Simulation summary

Task: estimate the SCAN+rVV10 result for V₂RhCo (P4/mmm) (remark: doubtful: it includes the strain energy of another functional's geometry).
Answer: enthalpy of formation -0.26 eV/atom

Task: estimate the RPA@r2SCAN result for Sc2OsNi (P4/mmm).
Answer: enthalpy of formation -0.47 eV/atom

Q: What does PET-OMat-S (machine-learned potential) give for ZrTaCr₂C₄ (R3̄m)?
A: The enthalpy of formation is -0.25 eV/atom.

Task: estimate the PBEsol result for LiGeNO (Pmmn).
Answer: enthalpy of formation -1.14 eV/atom

Q: What does r²SCAN give for Zr₂PbB (R3̄m)?
A: The enthalpy of formation is -0.60 eV/atom.

Q: What does OFR2 give for Mo₃Ru₄Co (Cmm2)?
A: The enthalpy of formation is 0.12 eV/atom.

Task: estimate the vdW-DF2 result for As₂O₃ (R3m) (remark: doubtful: it relaxed to a cell whose proportions differ from the given one's by over 8%).
Answer: enthalpy of formation -1.30 eV/atom
When As4O6 (monoclinic, P21/c) is measured, the formation enthalpy is -313 kcal/mol (298 K).

Q: What does PBEsol give for BaCaZnS₃ (Cmcm)?
A: The enthalpy of formation is -1.72 eV/atom.

Task: estimate the PBEsol result for BeZnSi₂P₄ (Ama2).
Answer: enthalpy of formation -0.27 eV/atom

Task: estimate the MS-PBEl result for CsInBiH (P3m1).
Answer: enthalpy of formation -0.25 eV/atom

Q: What does HSE06 give for Rb₂TeO₂F₄ (I4/m)?
A: The enthalpy of formation is -2.14 eV/atom.

Task: estimate the HSE06 result for InGa2Al2P5 (C2221).
Answer: enthalpy of formation -0.55 eV/atom

Q: What does LDA give for MgAl₂SnO₆ (P3̄m1) (remark: doubtful: it includes the strain energy of another functional's geometry)?
A: The enthalpy of formation is -2.73 eV/atom.

Q: What does PBEsol give for PdNi₄In (P6̄m2)?
A: The enthalpy of formation is 0.08 eV/atom.

Q: What does r²SCAN give for stannite Cu₂MnGeSe₄?
A: The enthalpy of formation is -0.46 eV/atom.

Q: What does PBEsol give for Zr₂Ru₃Ni (R3̄m)?
A: The enthalpy of formation is -0.38 eV/atom.

Q: What does RPA@r2SCAN give for AlMo (I41/amd)?
A: The enthalpy of formation is -0.20 eV/atom.

Task: estimate the PBEsol result for Ru₂BC₃ (Fmm2).
Answer: enthalpy of formation 0.39 eV/atom

Task: estimate the PBEsol result for Sc₇V₂Te₂ (Imm2).
Answer: enthalpy of formation -0.28 eV/atom

Q: What does LDA give for C₁₀H₁₀I₂CdN₆O₂ (P1̄) (remark: doubtful: it includes the strain energy of another functional's geometry)?
A: The enthalpy of formation is -0.36 eV/atom.

Q: What does LDA give for MgNiC₂O₆ (R3̄) (remark: doubtful: it includes the strain energy of another functional's geometry)?
A: The enthalpy of formation is -1.83 eV/atom.

Task: estimate the LAK result for LaSn2NbO6 (R-3) (remark: doubtful: it includes the strain energy of another functional's geometry).
Answer: enthalpy of formation -2.44 eV/atom

Q: What does PBEsol give for Ga2Zr6SO (Fm-3m)?
A: The enthalpy of formation is -0.93 eV/atom.

Task: estimate the rev-vdW-DF2 result for La₂PBr₂ (P3̄m1).
Answer: enthalpy of formation -2.01 eV/atom